clean Ru(0001), reaction thiophene → C4H3S* + H* (by C-H scission), 1.01 nm² cell | r2SCAN+rVV10 | Bader net atomic charge of the reacting Ru at the saddle point 0.09 e | Bader net atomic charge of the reacting C at the saddle point -0.22 e | Bader net atomic charge of the reacting H at the saddle point -0.04 e